1. TiB2 (P6/mmm), interstitial N, another low site, N next to 2 B, 1.10 Å from the nearest ideal B site: DFT-r2SCAN shortest N-B distance 1.42 Å